Simulation summary

formula; space group; theory; mass per unit volume [g/cm³]
cobalt gallium germanide (Co5Ga4Ge); P4/mmm, no. 123; r2SCAN; 9.15
strontium magnesium iridium antimonide (Sr2MgIr3Sb4); P-4m2, no. 115; r2SCAN; 9.07